Simulation summary

Task: estimate the r2SCAN+rVV10 result for Co$_{2}$Si$_{3}$TiZr$_{2}$ [Cmc2$_{1}$].
Answer: density of states N(E) averaged over approximately E$_{F}$ ± 0.4 eV 0.731 states/eV per atom

Q: What does r2SCAN+rVV10 give for Al$_{B}$ in B$_{2}$Mn$_{2}$Y [I4/mmm] (1 in 10)?
A: The density of states N(E) averaged over approximately E$_{F}$ ± 0.4 eV is 0.484 states/eV per atom, the spin polarization around the Fermi energy is -18.84 %, the net μ$_{spin}$ per cell is 21.21 μ_B and the largest atomic spin magnetic moment is 2.304 μ_B.

Q: What does HSE03 give for Fe$_{Mn}$ in manganese metal [Fm$\bar{3}$m] (1 in 27)?
A: The density of states N(E) averaged over approximately E$_{F}$ ± 0.4 eV is 0.816 states/eV per atom.

Task: estimate the DFT-HSE06 result for disilicon tritelluride [P$\bar{3}$1m].
Answer: density of states N(E) averaged over approximately E$_{F}$ ± 0.4 eV 0.259 states/eV per atom

Task: estimate the SCAN result for ordered Cd$_{0.875}$Zn$_{0.125}$O [P4/mmm] (remark: doubtful: the average over energy may be far from the value at the Fermi level itself, and can even change the other way).
Answer: density of states N(E) averaged over approximately E$_{F}$ ± 0.4 eV 0.164 states/eV per atom

Task: estimate the DFT-PBEsol result for neutral Va$_{Ti}$ in Al$_{6}$ScTi [P4/mmm] (64-atom cell).
Answer: density of states N(E) averaged over approximately E$_{F}$ ± 0.4 eV 0.391 states/eV per atom

Q: What does DFT-PBEsol give for La$_{4}$PSnTe$_{2}$ [P2/m]?
A: The density of states N(E) averaged over approximately E$_{F}$ ± 0.4 eV is 0.380 states/eV per atom.

Task: estimate the WC result for a neutral Hf interstitial in HfPdIn2 [P4/mmm] (32-atom cell).
Answer: density of states N(E) averaged over approximately E$_{F}$ ± 0.4 eV 0.477 states/eV per atom